Calculated properties

Compound	Space group	Case	Method	Remark	Result
iridium silicide IrSi	Pnma, #62	nickel atom occupying a silicon lattice site, chemical potentials bounded by the elemental phases or spontaneous vacancy formation, competing compounds not considered	PBEsol on r²SCAN geometries	not checked against measurements	defect formation energy of dissolved Ni, Ir-rich chemical potentials, bulk Ni reference 1.38 eV; defect formation energy of dissolved Ni, Si-rich chemical potentials, bulk Ni reference 2.83 eV
an extra Co atom in hydrogenated amorphous silicon carbonitride (SiCN:H) with 21% H	-	charge -1, Fermi level at mid-gap, mean over cells' lowest sites	DD-PBE0 on r²SCAN geometries	not checked against measurements; the glass is a bond-switching model; the guest binds to a flaw of the glass in some cells; the glass settled further in some cells	solution energy relative to an isolated Co atom -2.38 eV
tungsten carbide WC	P6̄m2, #187	N trapped at a vacancy of C, N coordination: 6 W + 2 C, vacancy E_f included, N ref.: NH₃ with H₂ evolved, C ref.: pure element	PBEsol on rescaled r²SCAN geometries	not checked against measurements	solution energy without ZPE correction -0.03 eV; E_sol incl. r2SCAN ZPE -0.44 eV
interstitial Ca in amorphous Ta₃N₅	-	charge state q = +2, electron chemical potential at midgap, average over the cells' most stable sites	r²SCAN+rVV10 on r²SCAN geometries	not checked against measurements; a learned potential made the glass	solution energy with respect to elemental bulk Ca -5.31 eV; solution energy relative to an isolated Ca atom -7.55 eV
interstitial Rh in amorphous TeO₂	-	charge state q = +1, electron chemical potential at midgap, average over the cells' most stable sites	r²SCAN+rVV10 on r²SCAN geometries	not checked against measurements; a learned potential made the glass	solution energy with respect to elemental bulk Rh 0.86 eV; solution energy relative to an isolated Rh atom -4.92 eV
NbSi2	P6222	Co on Si's site, rich limits set by the pure elements or spontaneous vacancies, ignoring other compounds	optB86b-vdW on r²SCAN geometries	not checked against measurements	defect formation energy of dissolved Co, Nb-rich chemical potentials, bulk Co reference 0.59 eV; defect formation energy of dissolved Co, Si-rich chemical potentials, bulk Co reference 1.39 eV
ZrC	Fm-3m	Ni on Zr's site, rich limits set by the pure elements or spontaneous vacancies, ignoring other compounds	PBEsol on r²SCAN geometries	not checked against measurements	defect formation energy of dissolved Ni, Zr-rich chemical potentials, bulk Ni reference 5.19 eV; defect formation energy of dissolved Ni, C-rich chemical potentials, bulk Ni reference 4.23 eV
palladium silicide Pd₂Si	P6̄2m, #189	silver atom occupying a silicon lattice site, energetically preferred site among the inequivalent ones	PBEsol on r²SCAN geometries	not checked against measurements	dissolution energy of Ag with elemental bulk Ag and Si as reference states 2.32 eV
molybdenum silicide Mo₃Si	Pm3̄n, #223	silver atom occupying a molybdenum lattice site, chemical potentials bounded by the elemental phases or spontaneous vacancy formation, competing compounds not considered	PBEsol on r²SCAN geometries	not checked against measurements	defect formation energy of dissolved Ag, Mo-rich chemical potentials, bulk Ag reference 3.00 eV; defect formation energy of dissolved Ag, Si-rich chemical potentials, bulk Ag reference 2.51 eV
a-Zr₂Al₂O₇	-	one Kr atom, lowest-energy site in one cell, centered 1.76 Å from the nearest atom of the pristine glass, shortest contact Kr–O 2.67 Å	r²SCAN+rVV10	not checked against measurements; a learned potential made the glass; bonds of the glass change	incorporation energy relative to the isolated gas species (negative if bound) 3.76 eV; zero-point energy (ZPE) contribution to the energy of solution 0.03 eV
intermetallic PtAl₂	Fm3̄m, #225	B trapped at a vacancy of Pt, B coordinated by 8 Al, vacancy formation energy included, B from B₂H₆ releasing H₂, removed Pt referenced to elemental Pt	r²SCAN+rVV10 on rescaled r²SCAN geometries	not checked against measurements	solution energy without ZPE correction 2.67 eV; E_sol incl. r2SCAN ZPE 2.30 eV
titanium silicide TiSi	Pnma, #62	rhenium atom occupying a titanium lattice site, chemical potentials bounded by the elemental phases or spontaneous vacancy formation, competing compounds not considered	PBEsol on r²SCAN geometries	not checked against measurements	defect formation energy of dissolved Re, Ti-rich chemical potentials, bulk Re reference 1.77 eV; defect formation energy of dissolved Re, Si-rich chemical potentials, bulk Re reference 0.06 eV
intermetallic TiAl₃	I4/mmm, #139	antimony atom occupying a titanium lattice site, chemical potentials bounded by the elemental phases or spontaneous vacancy formation, competing compounds not considered	optB86b-vdW on r²SCAN geometries	not checked against measurements	defect formation energy of dissolved Sb, Ti-rich chemical potentials, bulk Sb reference 3.40 eV; defect formation energy of dissolved Sb, Al-rich chemical potentials, bulk Sb reference 1.79 eV
an extra Ni atom in amorphous MgSiO3	-	charge +3, Fermi level at mid-gap, mean over cells' lowest sites	DD-PBE0 on r²SCAN geometries	not checked against measurements; a learned potential made the glass; charge or spin leaves the guest in some cells; the glass settled further in some cells; this method may prefer other sites	solution energy relative to an isolated Ni atom -0.03 eV
interstitial Ge in amorphous Ta₂O₅	-	charge state q = +2, electron chemical potential at midgap, average over the cells' most stable sites	HSE06 on r²SCAN geometries	not checked against measurements; a learned potential made the glass	solution energy relative to an isolated Ge atom -4.78 eV
vanadium nitride V₂N	P3̄1m, #162	O trapped at a vacancy of V, O coordination: 5 V + 2 N, incl. E_f of the V vacancy, μ_O from O₂(g), μ_V from elemental V	PBEsol on rescaled r²SCAN geometries	not checked against measurements	solution energy without ZPE correction -0.41 eV; E_sol incl. r2SCAN ZPE -0.37 eV
OsAl	Pm-3m	interstitial I, most stable site, I takes a site of Al and pushes that atom out, I next to 8 Os and 7 Al, host Al displaced off the lattice sites, I taken from HI with release of H2	r²SCAN+rVV10 on rescaled r²SCAN geometries	not checked against measurements; the lowest interstitial has a host atom off its site, which may take a high barrier to reach; the small cell strains the interstitial, raising its energy	solution energy without ZPE correction 10.26 eV; E_sol incl. r2SCAN ZPE 10.28 eV
Nb4N3	I4/mmm	Re on Nb's site, the lowest of the inequivalent sites	PBEsol on r²SCAN geometries	not checked against measurements	dissolution energy of Re with elemental bulk Re and Nb as reference states 2.05 eV
molybdenum carbide Mo₂C	Pbcn, #60	tin atom occupying a carbon lattice site, chemical potentials bounded by the elemental phases or spontaneous vacancy formation, competing compounds not considered	optB86b-vdW on r²SCAN geometries	not checked against measurements	defect formation energy of dissolved Sn, Mo-rich chemical potentials, bulk Sn reference 6.77 eV; defect formation energy of dissolved Sn, C-rich chemical potentials, bulk Sn reference 7.33 eV
hafnium boride HfB₂	P6/mmm, #191	lanthanum atom occupying a hafnium lattice site, chemical potentials bounded by the elemental phases or spontaneous vacancy formation, competing compounds not considered	RPBE on r²SCAN geometries	not checked against measurements; may not be converged with the cell's size	defect formation energy of dissolved La, Hf-rich chemical potentials, bulk La reference 4.28 eV; defect formation energy of dissolved La, B-rich chemical potentials, bulk La reference 1.34 eV
an extra Zn atom in amorphous Ru72B28	-	relaxed from the largest voids, mean over sites	PBEsol on r²SCAN geometries	not checked against measurements; a learned potential made the glass	solution energy with respect to elemental bulk Zn 0.81 eV
AuAl2	Fm-3m	Mo on Al's site, rich limits set by the pure elements or spontaneous vacancies, ignoring other compounds	RPBE on r²SCAN geometries	not checked against measurements; a moment differs between the k-meshes; may not be converged with the cell's size	defect formation energy of dissolved Mo, Au-rich chemical potentials, bulk Mo reference 2.01 eV; defect formation energy of dissolved Mo, Al-rich chemical potentials, bulk Mo reference 2.63 eV
titanium tantalum nitride TiTaN₂	I4₁/amd, #141	bismuth atom occupying a nitrogen lattice site, ordered alloy	optB86b-vdW on r²SCAN geometries	not checked against measurements	dissolution energy of Bi with bulk Bi and N₂ as reference states 12.03 eV
vanadium aluminum carbide V₂AlC	P6₃/mmc, #194	silver atom occupying a carbon lattice site	RPBE on r²SCAN geometries	not checked against measurements	Ag impurity formation energy, referenced to bulk Ag and diamond 7.68 eV
intermetallic TiAl	P4/mmm, #123	Cl trapped at a vacancy of Ti, 4 Ti and 4 Al neighbouring Cl, after migration of one Al from its own sublattice to that of Ti, energy to create the vacancy included, Cl supplied by HCl liberating H₂, Ti removed to a pure Ti reservoir	r²SCAN	not checked against measurements; run without spin, though r2SCAN would give the crystal moments	solution energy without ZPE correction 2.54 eV; heat of solution with zero-point correction 2.54 eV
interstitial Rh in amorphous Ta₂O₅	-	charge state q = +2, electron chemical potential at midgap, average over the cells' most stable sites	r²SCAN	not checked against measurements; a learned potential made the glass	solution energy with respect to elemental bulk Rh 1.21 eV; solution energy relative to an isolated Rh atom -4.19 eV
interstitial Ru in amorphous Y₂O₃	-	charge state q = -1, electron chemical potential at midgap, average over the cells' most stable sites	HSE06 on r²SCAN geometries	not checked against measurements; a learned potential made the glass; charge or spin leaves the guest in some cells; an electronic state is unsure; the glass settled further in some cells	solution energy relative to an isolated Ru atom -0.49 eV
an extra Rh atom in amorphous Y2Si2O7	-	charge -1, Fermi level at mid-gap, mean over cells' lowest sites	DD-PBE0 on r²SCAN geometries	not checked against measurements; a learned potential made the glass	solution energy relative to an isolated Rh atom -0.65 eV
nickel silicide NiSi₂	Fm3̄m, #225	manganese atom occupying a silicon lattice site	PBEsol on r²SCAN geometries	not checked against measurements	dissolution energy of Mn with elemental bulk Mn and Si as reference states 0.17 eV
tantalum nitride Ta₄N₅	I4/m, #87	niobium atom occupying a tantalum lattice site	r²SCAN	not checked against measurements	dissolution energy of Nb with elemental bulk Nb and Ta as reference states -0.04 eV
W	Pm3̄n, #223	substitutional silicon atom, energetically preferred site among the inequivalent ones	optB86b-vdW on r²SCAN geometries	not checked against measurements	Si defect formation energy (reference: elemental bulk Si) 0.19 eV
an extra W atom in organosilicate glass (SiCOH) with two methyl groups to three Si	-	charge +2, Fermi level at mid-gap, mean over cells' lowest sites	DD-PBE0 on r²SCAN geometries	not checked against measurements; the glass is a bond-switching model	solution energy relative to an isolated W atom -0.99 eV